tetragonal WCr8 [I4/mmm] was studied in r2SCAN, where its calculated bandgap energy equals 0.0 eV. Within r2SCAN+rVV10, cubic MoSAt [F-43m] is found to have a calculated bandgap energy of 0.7 eV.